Relaxed structures from a DFT study of an O vacancy near the interface of amorphous SiO2 on β-Ga2O3(-201)

They can include metastable forms and reference structures, such as a clean host or a free molecule. Learned potentials proposed many of the starting structures, and made any amorphous part.

A reaction's end (Ga60H2O155Si33), relaxed in r2SCAN:
250
Lattice="10.5862 0 0 0.3246 10.5813 0 0 0 27.0751" pbc="T T T"
Ga 4.101 6.834 0.309
Ga 7.996 0.598 0.381
Ga 10.264 2.895 0.664
Ga 1.765 4.762 0.706
O 9.785 1.111 0.843
O 3.517 5.163 0.85
O 5.824 7.177 0.901
O 8.049 9.396 0.888
O 1.428 3.027 1.132
O 8.976 6.553 1.061
O 2.077 0.333 1.216
Ga 6.376 8.843 1.33
O 10.774 8.892 1.264
O 6.938 1.647 1.41
O 3.029 7.998 1.38
O 4.115 2.381 1.484
O 6.293 4.479 1.465
O 5.13 10.113 1.517
O 9.064 3.872 1.576
O 0.83 5.98 1.691
Ga 4.559 4.088 2.231
Ga 0.15 0.075 2.288
Ga 5.315 1.212 2.346
Ga 7.439 3.24 2.317
Ga 6.58 6.108 2.337
Ga 9.037 8.449 2.262
Ga 2.475 2.091 2.418
Ga 1.48 7.543 2.442
Ga 3.523 9.606 2.421
Ga 9.69 5.462 2.555
O 7.202 7.994 2.973
O 0.788 1.518 3.323
O 1.704 9.311 3.332
O 9.52 10.046 3.258
O 2.979 3.674 3.414
O 5.076 5.678 3.395
O 10.041 7.283 3.419
O 3.483 0.738 3.462
O 5.781 2.874 3.462
O 7.95 5.311 3.457
O 6.366 0.09 3.628
O 8.535 2.269 3.652
O 10.718 4.369 3.739
O 4.539 8.529 3.669
O 2.32 6.526 3.796
Ga 8.032 0.597 4.174
Ga 10.225 2.673 4.219
Ga 1.842 4.811 4.252
Ga 4.043 6.869 4.279
Ga 6.195 9.037 4.262
Ga 1.519 9.417 5.232
Ga 3.387 0.931 5.309
Ga 5.578 3.078 5.273
Ga 7.758 5.216 5.303
Ga 9.918 7.317 5.288
O 3.197 9.828 5.838
O 5.074 1.4 5.858
O 7.269 3.544 5.866
O 9.448 5.646 5.893
O 1.01 7.763 5.855
O 0.027 0.034 6.01
O 7.873 0.71 6.048
O 6.56 6.407 6.023
O 8.703 8.506 5.983
O 2.23 2.135 6.086
O 10.072 2.803 6.087
O 4.418 4.256 6.082
O 1.66 4.911 6.113
O 3.832 7.027 6.119
O 5.999 9.153 6.078
Ga 9.365 10.039 7.039
Ga 6.073 0.356 7.107
Ga 0.667 1.55 7.1
Ga 8.28 2.455 7.095
Ga 2.871 3.666 7.12
Ga 10.482 4.543 7.119
Ga 5.035 5.783 7.112
Ga 2.055 6.666 7.098
Ga 7.18 7.916 7.096
Ga 4.202 8.791 7.121
O 9.47 1.2 8.112
O 6.735 1.88 8.138
O 3.256 5.416 8.129
O 0.507 6.08 8.139
O 5.433 7.543 8.102
O 2.641 8.203 8.11
O 7.594 9.668 8.067
O 4.823 10.35 8.078
O 1.078 3.305 8.167
O 8.926 3.962 8.163
O 1.673 0.476 8.327
O 6.073 4.719 8.342
O 8.21 6.818 8.313
O 10.368 8.95 8.259
O 3.895 2.615 8.368
Ga 9.905 7.278 8.839
Ga 3.36 0.941 8.939
Ga 7.753 5.142 8.934
Ga 1.469 9.387 8.881
Ga 5.573 3.055 8.975
Ga 7.374 9.829 9.92
Ga 9.297 1.333 9.974
Ga 0.93 3.4 10.039
Ga 3.101 5.531 9.981
Ga 5.253 7.657 9.96
O 4.792 5.972 10.508
O 6.96 8.126 10.464
O 9.066 10.24 10.479
O 5.857 0.426 10.599
O 0.385 1.746 10.597
O 2.601 3.885 10.619
O 4.093 8.905 10.579
O 1.965 6.766 10.748
O 9.761 7.3 10.701
O 1.203 9.41 10.711
O 3.131 1.156 10.756
O 5.509 3.247 10.844
O 7.63 5.233 10.813
O 10.329 4.548 10.938
O 8.17 2.442 10.958
Ga 7.955 7.051 11.639
Ga 0.44 6.165 11.688
Ga 2.615 8.381 11.698
Ga 10.09 9.159 11.683
Ga 6.483 1.789 11.781
Ga 5.755 4.943 11.843
Ga 4.605 10.416 11.762
Ga 1.412 0.706 11.908
Ga 8.732 4.007 11.911
Ga 3.569 2.8 11.961
H 8.677 8.579 12.45
O 6.368 6.546 12.643
O 2.887 10.014 12.63
O 10.317 0.134 12.706
O 4.79 1.543 12.735
O 1.947 2.299 12.912
O 4.204 4.412 12.861
O 3.632 7.323 12.937
O 0.64 7.862 12.851
O 1.411 5.168 12.995
O 9.012 5.991 12.958
O 5.646 9.507 13.057
O 7.357 0.918 13.195
O 7.019 3.82 13.165
O 9.683 3.01 13.309
Ga 9.082 1.244 13.397
Ga 3.104 5.716 13.526
Ga 5.377 7.81 13.588
Ga 0.836 3.533 13.679
Ga 5.491 0.434 14.386
Si 8.555 6.461 14.472
Si 0.611 7.878 14.48
O 7.468 7.694 14.591
Si 7.05 3.88 14.814
O 1.74 6.857 15.029
O 0.926 9.375 14.975
O 9.862 7.194 15.122
O 7.987 5.153 15.242
O 4.874 7.362 15.301
O 0.806 4.182 15.408
O 9.355 0.534 15.495
O 7.678 2.53 15.499
O 5.579 4.035 15.506
H 7.38 8.07 15.486
O 3.213 5.184 15.669
Si 1.573 5.483 15.922
Si 0.564 10.49 16.069
O 1.253 1.157 16.278
Si 8.18 1.304 16.406
O 3.318 2.813 16.417
Si 4.251 4.126 16.403
Si 4.87 8.085 16.696
O 3.902 9.401 16.834
O 7.049 0.352 17.042
O 6.434 8.529 17.051
Si 2.207 2.034 17.29
O 0.999 5.931 17.341
O 0.449 9.664 17.439
O 9.058 1.799 17.656
O 4.553 4.593 17.936
O 4.319 7.164 17.93
Si 6.809 9.769 18.037
O 3.112 1.095 18.224
O 8.109 4.144 18.184
O 1.358 2.972 18.311
Si 3.838 10.132 18.288
Si 0.226 6.281 18.718
O 9.19 6.419 18.667
Si 8.526 2.736 18.85
Si 4.925 5.944 18.789
O 6.528 6.173 18.794
O 5.395 10.078 18.822
Si 0.985 9.255 18.92
Si 7.94 5.477 19.09
O 7.996 9.407 19.083
O 2.574 9.501 19.114
O 0.776 7.692 19.225
O 7.172 2.137 19.516
Si 0.69 3.473 19.714
O 0.611 5.088 19.726
O 9.778 2.865 19.855
O 10.546 10.097 19.862
O 4.347 5.951 20.305
Si 9.011 9.748 20.311
O 7.942 5 20.633
Si 6.975 1.549 21.027
O 1.479 3.064 21.037
O 8.089 0.402 21.141
O 5.496 0.928 21.227
O 9.145 8.51 21.341
O 3.34 10.308 21.714
Si 4.426 5.618 21.914
O 7.362 2.746 22.035
Si 7.333 4.366 22.002
O 5.766 4.737 22.126
Si 4.174 0.829 22.16
O 3.582 2.311 22.237
Si 2.376 3.356 22.346
O 3.067 4.817 22.313
O 0.922 8.794 22.553
Si 9.864 8.645 22.797
Si 2.195 9.797 22.819
O 4.549 6.892 22.913
O 8.29 4.922 23.168
O 1.218 0.605 23.291
O 9.309 10.004 23.502
O 9.356 7.339 23.611
O 4.641 0.477 23.665
O 1.478 3.12 23.703
O 3.105 9.205 24.01
Si 8.29 6.215 24.145
O 6.75 6.634 24.249
Si 0.939 1.741 24.386
Si 5.238 7.173 24.393
Si 4.444 9.897 24.648
O 9.945 1.612 24.727
O 5.548 8.748 24.697
Si 9.02 0.251 24.893
O 8.724 5.787 25.622
O 4.288 6.651 25.576
O 7.697 0.731 25.655
O 1.685 1.44 25.807
O 9.948 9.706 25.91
O 4.097 10.502 26.108
O 0.244 7.229 26.307
O 1.823 9.379 26.315
Si 2.272 0.178 26.662
O 10.72 4.63 26.716
Si 0.392 8.781 26.693
Si 9.801 6.04 26.78

A reaction's end (Ga60H2O155Si33), relaxed in r2SCAN:
250
Lattice="10.5862 0 0 0.3246 10.5813 0 0 0 27.0751" pbc="T T T"
Ga 4.113 6.837 0.285
Ga 8.01 0.593 0.367
Ga 10.274 2.891 0.632
Ga 1.776 4.76 0.682
O 9.797 1.108 0.834
O 3.529 5.164 0.827
O 5.837 7.173 0.888
O 8.063 9.392 0.879
O 8.992 6.552 1.05
O 1.436 3.026 1.114
O 2.088 0.327 1.213
Ga 6.391 8.838 1.313
O 10.787 8.886 1.254
O 6.95 1.638 1.4
O 6.303 4.474 1.447
O 3.049 7.995 1.369
O 4.125 2.375 1.465
O 5.147 10.107 1.512
O 9.077 3.865 1.558
O 0.848 5.974 1.681
Ga 4.568 4.084 2.206
Ga 9.052 8.441 2.248
Ga 0.167 0.069 2.268
Ga 5.326 1.208 2.331
Ga 7.451 3.235 2.294
Ga 6.59 6.103 2.318
Ga 2.486 2.087 2.397
Ga 1.498 7.539 2.422
Ga 3.54 9.601 2.409
Ga 9.706 5.457 2.532
O 7.216 7.989 2.963
O 9.539 10.039 3.244
O 0.805 1.511 3.304
O 1.724 9.302 3.32
O 3.501 0.735 3.45
O 5.789 2.868 3.443
O 2.989 3.674 3.39
O 7.963 5.307 3.435
O 5.092 5.671 3.383
O 10.055 7.276 3.41
O 6.376 0.087 3.621
O 8.544 2.266 3.634
O 0.141 4.37 3.723
O 4.553 8.526 3.665
O 2.334 6.527 3.786
Ga 8.047 0.59 4.147
Ga 10.24 2.668 4.183
Ga 1.853 4.81 4.229
Ga 6.211 9.032 4.249
Ga 4.059 6.864 4.265
Ga 5.585 3.073 5.25
Ga 1.551 9.399 5.213
Ga 3.417 0.917 5.295
Ga 7.769 5.213 5.275
Ga 9.938 7.304 5.276
O 7.28 3.538 5.839
O 3.223 9.818 5.835
O 5.099 1.395 5.856
O 9.456 5.636 5.885
O 1.028 7.754 5.851
O 0.057 0.011 5.989
O 7.897 0.69 6.024
O 10.098 2.783 6.049
O 6.581 6.404 6.015
O 8.727 8.492 5.983
O 2.255 2.127 6.055
O 4.422 4.248 6.058
O 1.665 4.909 6.092
O 3.852 7.025 6.108
O 6.024 9.15 6.072
Ga 8.309 2.427 7.025
Ga 9.398 10.015 7.017
Ga 6.098 0.34 7.099
Ga 0.706 1.532 7.059
Ga 2.885 3.652 7.102
Ga 10.51 4.531 7.088
Ga 5.038 5.782 7.089
Ga 2.065 6.659 7.088
Ga 7.198 7.913 7.092
Ga 4.228 8.785 7.121
O 9.505 1.177 8.053
O 6.785 1.859 8.127
O 1.101 3.294 8.131
O 8.959 3.914 8.118
O 3.25 5.401 8.101
O 0.51 6.079 8.14
O 5.461 7.541 8.102
O 2.674 8.186 8.114
O 7.619 9.66 8.073
O 4.852 10.341 8.086
O 1.702 0.465 8.309
O 3.91 2.589 8.35
O 6.085 4.696 8.273
O 8.233 6.818 8.311
O 10.402 8.944 8.264
Ga 7.776 5.11 8.811
Ga 5.594 3.034 8.915
Ga 9.921 7.284 8.863
Ga 1.508 9.379 8.876
Ga 3.382 0.921 8.964
Ga 9.361 1.307 9.883
Ga 7.397 9.845 9.931
Ga 0.953 3.408 10.005
Ga 3.074 5.532 9.954
Ga 5.273 7.652 9.967
O 4.782 5.942 10.416
O 6.994 8.129 10.493
O 9.116 10.237 10.453
O 0.414 1.755 10.561
O 2.622 3.87 10.594
O 4.163 8.909 10.634
O 5.89 0.413 10.666
O 7.674 5.142 10.677
O 1.97 6.781 10.748
O 9.718 7.375 10.746
O 1.278 9.419 10.713
O 3.115 1.129 10.77
O 5.594 3.219 10.766
O 10.37 4.608 10.85
O 8.347 2.337 11.113
Ga 7.897 6.864 11.502
Ga 0.451 6.187 11.709
Ga 2.695 8.36 11.722
Ga 10.171 9.192 11.685
Ga 5.654 4.846 11.759
Ga 1.491 0.668 11.882
Ga 6.397 1.833 11.883
Ga 8.793 4.089 11.855
Ga 4.681 10.426 11.926
Ga 3.504 2.762 11.997
O 6.318 6.388 12.488
O 10.399 0.186 12.664
O 4.748 1.567 12.742
H 8.764 8.953 12.661
O 2.956 9.979 12.677
Ga 9.132 1.443 12.826
O 4.155 4.378 12.828
O 9.004 5.948 12.841
O 0.641 7.867 12.842
O 1.907 2.284 12.92
O 7.478 0.804 13.047
O 1.409 5.159 12.995
O 3.68 7.264 12.953
O 5.801 9.332 13.035
O 6.963 3.664 13.091
O 9.688 3.132 13.275
Ga 3.093 5.688 13.572
Ga 5.461 7.617 13.632
Ga 0.843 3.536 13.721
Ga 7.453 9.663 13.806
O 7.403 7.652 14.263
Si 8.463 6.463 14.361
Si 0.557 7.875 14.483
Si 7.006 3.794 14.749
O 1.683 6.849 15.036
O 9.781 7.169 15.024
O 0.879 9.365 14.966
O 7.903 5.123 15.092
O 4.872 7.333 15.341
H 7.63 9.959 15.268
O 7.628 2.453 15.43
O 5.535 3.984 15.448
O 0.779 4.182 15.437
O 3.186 5.168 15.631
O 9.356 0.461 15.66
Si 1.545 5.488 15.943
Si 0.55 10.452 16.118
O 1.264 1.111 16.324
Si 8.143 1.27 16.407
O 3.293 2.812 16.442
Si 4.237 4.114 16.385
Si 4.908 8.103 16.717
O 3.957 9.441 16.842
O 6.901 0.481 17.108
O 6.436 8.554 17.105
Si 2.197 2.008 17.324
O 0.996 5.944 17.366
O 0.546 9.551 17.451
O 8.978 1.841 17.664
O 4.568 4.622 17.895
O 4.302 7.187 17.939
Si 6.792 9.809 18.06
O 8.086 4.198 18.178
O 3.118 1.094 18.267
O 1.34 2.952 18.334
Si 3.862 10.131 18.32
O 9.201 6.45 18.704
Si 8.472 2.783 18.848
Si 4.921 5.964 18.776
O 6.52 6.215 18.813
Si 0.234 6.284 18.759
O 5.397 10.081 18.897
Si 1.039 9.217 18.952
Si 7.933 5.52 19.1
O 8.033 9.474 19.057
O 2.623 9.469 19.153
O 0.818 7.665 19.308
O 7.119 2.223 19.553
Si 0.657 3.459 19.725
O 0.608 5.074 19.743
O 9.734 2.887 19.852
O 10.594 10.103 19.854
O 4.336 5.932 20.29
Si 9.046 9.796 20.285
O 7.932 5.023 20.639
Si 6.992 1.58 21.045
O 8.146 0.467 21.107
O 1.432 3.049 21.061
O 5.538 0.914 21.281
O 9.144 8.558 21.326
O 3.357 10.314 21.723
Si 4.42 5.617 21.899
Si 7.332 4.382 22.006
O 7.373 2.764 22.074
O 5.763 4.746 22.134
Si 4.184 0.844 22.164
O 3.589 2.326 22.185
Si 2.373 3.357 22.333
O 3.057 4.822 22.302
O 0.927 8.808 22.545
Si 9.866 8.674 22.777
Si 2.202 9.806 22.812
O 4.541 6.899 22.892
O 8.298 4.946 23.163
O 1.219 0.613 23.286
O 9.323 10.035 23.49
O 9.353 7.372 23.598
O 4.601 0.529 23.695
O 1.511 3.122 23.716
O 3.1 9.215 24.015
Si 8.292 6.242 24.128
O 6.751 6.651 24.236
Si 0.963 1.745 24.387
Si 5.239 7.192 24.362
O 5.557 8.77 24.649
Si 4.442 9.909 24.642
O 9.97 1.625 24.751
Si 9.036 0.267 24.886
O 7.711 0.744 25.647
O 8.726 5.811 25.608
O 4.294 6.679 25.556
O 1.715 1.435 25.804
O 9.95 9.707 25.902
O 4.114 10.475 26.125
O 0.258 7.23 26.296
O 1.829 9.378 26.313
Si 2.288 0.17 26.658
O 10.726 4.634 26.698
Si 0.397 8.782 26.678
Si 9.808 6.045 26.759

A reaction's end (Ga60O155Si33), relaxed in r2SCAN:
248
Lattice="10.5862 0 0 0.3246 10.5813 0 0 0 27.0751" pbc="T T T"
Ga 4.091 6.849 0.31
Ga 7.99 0.605 0.387
Ga 10.258 2.898 0.658
Ga 1.755 4.771 0.703
O 9.78 1.114 0.85
O 3.509 5.175 0.851
O 5.816 7.184 0.91
O 8.044 9.403 0.902
O 1.422 3.034 1.13
O 8.966 6.548 1.062
O 2.07 0.334 1.23
Ga 6.37 8.849 1.334
O 10.759 8.893 1.273
O 6.936 1.65 1.425
O 3.028 8.007 1.395
O 4.11 2.388 1.493
O 6.287 4.485 1.474
O 5.128 10.121 1.536
O 9.063 3.87 1.588
O 0.83 5.984 1.704
Ga 4.551 4.098 2.233
Ga 0.149 0.08 2.291
Ga 7.435 3.246 2.323
Ga 6.574 6.115 2.342
Ga 9.032 8.459 2.276
Ga 5.311 1.221 2.357
Ga 2.469 2.1 2.421
Ga 1.477 7.549 2.448
Ga 3.52 9.613 2.432
Ga 9.689 5.466 2.552
O 7.197 8.002 2.984
O 0.786 1.526 3.325
O 1.703 9.315 3.344
O 9.52 10.054 3.27
O 2.972 3.685 3.417
O 5.073 5.686 3.406
O 10.036 7.288 3.429
O 3.481 0.748 3.474
O 5.776 2.882 3.473
O 7.947 5.318 3.461
O 6.361 0.101 3.647
O 8.529 2.28 3.666
O 4.533 8.539 3.688
O 10.712 4.382 3.75
O 2.316 6.537 3.809
Ga 8.031 0.604 4.178
Ga 10.226 2.682 4.217
Ga 1.838 4.821 4.26
Ga 4.04 6.877 4.291
Ga 6.191 9.046 4.271
Ga 1.535 9.416 5.243
Ga 3.4 0.935 5.32
Ga 5.577 3.088 5.281
Ga 7.761 5.223 5.303
Ga 9.927 7.316 5.298
O 5.085 1.41 5.88
O 7.271 3.551 5.876
O 9.448 5.649 5.911
O 1.017 7.767 5.873
O 3.209 9.835 5.861
O 0.044 0.034 6.019
O 6.568 6.412 6.039
O 8.717 8.508 6.002
O 7.886 0.71 6.055
O 2.244 2.14 6.095
O 10.088 2.802 6.086
O 4.414 4.262 6.09
O 1.66 4.921 6.124
O 3.835 7.037 6.134
O 6.008 9.163 6.092
Ga 9.389 10.033 7.045
Ga 6.086 0.36 7.118
Ga 0.693 1.548 7.103
Ga 8.298 2.446 7.072
Ga 2.879 3.667 7.139
Ga 10.501 4.545 7.121
Ga 5.03 5.793 7.12
Ga 2.057 6.676 7.119
Ga 7.187 7.923 7.106
Ga 4.211 8.802 7.146
O 9.494 1.205 8.098
O 3.252 5.42 8.139
O 5.443 7.553 8.116
O 2.657 8.208 8.143
O 7.608 9.675 8.077
O 4.85 10.355 8.119
O 6.77 1.873 8.167
O 1.097 3.313 8.169
O 8.948 3.935 8.164
O 0.506 6.09 8.163
O 1.691 0.475 8.348
O 6.073 4.71 8.322
O 8.224 6.827 8.325
O 10.396 8.957 8.281
O 3.908 2.604 8.387
Ga 7.762 5.131 8.863
Ga 9.914 7.296 8.876
Ga 1.489 9.393 8.934
Ga 3.372 0.934 8.992
Ga 5.587 3.046 8.979
Ga 9.354 1.332 9.944
Ga 7.394 9.862 9.92
Ga 0.959 3.428 10.045
Ga 3.095 5.55 9.994
Ga 5.254 7.685 9.977
O 9.113 10.251 10.442
O 4.798 5.978 10.477
O 6.984 8.133 10.463
O 0.415 1.777 10.594
O 2.631 3.892 10.628
O 4.149 8.946 10.644
O 5.941 0.429 10.745
O 7.665 5.164 10.74
O 3.133 1.148 10.801
O 5.597 3.237 10.833
O 1.982 6.8 10.774
O 9.73 7.353 10.751
O 1.245 9.436 10.769
O 10.367 4.606 10.914
O 8.33 2.317 11.235
Ga 7.929 6.917 11.527
Ga 0.464 6.204 11.73
Ga 2.682 8.396 11.74
Ga 5.69 4.894 11.809
Ga 10.069 9.204 11.774
Ga 1.486 0.684 11.912
Ga 8.789 4.107 11.93
Ga 6.427 1.837 11.991
Ga 3.534 2.792 12.023
Ga 4.691 10.453 11.953
O 6.37 6.435 12.589
O 10.392 0.216 12.702
O 2.969 10.006 12.709
O 4.757 1.585 12.793
O 1.925 2.309 12.937
O 4.179 4.418 12.864
O 8.996 5.981 12.903
O 0.621 7.866 12.873
Ga 9.122 1.452 12.971
O 1.434 5.187 13.024
O 3.69 7.317 12.975
O 5.88 9.356 12.999
O 6.971 3.684 13.149
Ga 7.766 9.392 13.118
O 7.484 0.748 13.264
O 9.694 3.154 13.347
Ga 3.116 5.734 13.6
Ga 0.864 3.56 13.739
Ga 5.468 7.695 13.661
Si 8.455 6.54 14.406
O 7.495 7.847 14.356
Si 0.564 7.869 14.509
Si 6.988 3.852 14.804
O 0.87 9.37 14.971
O 7.812 5.233 15.134
O 1.712 6.87 15.066
O 9.812 7.147 15.091
O 4.902 7.277 15.339
O 7.661 2.531 15.479
O 5.512 3.964 15.498
O 0.774 4.201 15.457
O 9.26 0.395 15.608
O 3.181 5.173 15.67
Si 1.544 5.502 15.964
Si 0.481 10.449 16.104
O 1.15 1.145 16.297
Si 8.094 1.258 16.371
O 3.236 2.795 16.425
Si 4.198 4.087 16.411
Si 4.893 8.042 16.72
O 3.936 9.379 16.813
O 6.844 0.37 16.901
O 6.417 8.479 17.131
Si 2.124 2.004 17.297
O 0.986 5.954 17.384
O 0.496 9.565 17.449
O 8.896 1.733 17.686
O 4.511 4.559 17.937
O 4.266 7.127 17.926
Si 6.766 9.794 17.996
O 3.033 1.05 18.207
O 8.07 4.149 18.164
O 1.298 2.946 18.334
Si 3.826 10.104 18.273
O 9.149 6.426 18.677
Si 8.427 2.731 18.845
Si 4.876 5.916 18.79
O 6.476 6.148 18.815
Si 10.77 6.278 18.756
O 5.374 10.112 18.825
Si 1.004 9.212 18.944
O 8.016 9.54 19.008
Si 7.902 5.474 19.086
O 2.6 9.428 19.12
O 0.747 7.667 19.31
O 7.058 2.198 19.545
Si 0.605 3.445 19.724
O 0.534 5.06 19.74
O 9.694 2.838 19.839
O 10.575 10.11 19.853
O 4.287 5.928 20.301
Si 9.018 9.812 20.264
O 7.916 4.984 20.629
Si 6.942 1.562 21.043
O 8.118 0.473 21.101
O 1.375 3.051 21.066
O 5.498 0.873 21.286
O 9.096 8.571 21.306
O 3.31 10.286 21.72
Si 4.382 5.606 21.908
Si 7.298 4.367 22
O 3.545 2.306 22.143
O 7.319 2.749 22.069
O 5.733 4.745 22.121
Si 4.134 0.821 22.157
Si 2.335 3.341 22.328
O 3.025 4.802 22.31
O 0.875 8.8 22.542
Si 9.812 8.674 22.765
Si 2.156 9.788 22.816
O 4.5 6.881 22.908
O 8.256 4.935 23.162
O 1.185 0.6 23.29
O 9.274 10.029 23.497
O 9.296 7.367 23.577
O 4.53 0.532 23.698
O 1.489 3.103 23.719
O 3.051 9.199 24.022
Si 8.254 6.232 24.13
O 6.711 6.635 24.256
Si 0.934 1.73 24.394
Si 5.203 7.187 24.373
O 5.521 8.77 24.625
Si 4.395 9.899 24.643
O 9.941 1.614 24.753
Si 9.002 0.26 24.896
O 8.709 5.808 25.605
O 4.263 6.694 25.579
O 7.684 0.744 25.666
O 1.688 1.424 25.812
O 9.923 9.703 25.908
O 4.084 10.456 26.133
O 0.227 7.231 26.312
O 1.8 9.374 26.336
Si 2.261 0.164 26.675
O 10.702 4.637 26.719
Si 0.366 8.782 26.698
Si 9.778 6.044 26.77
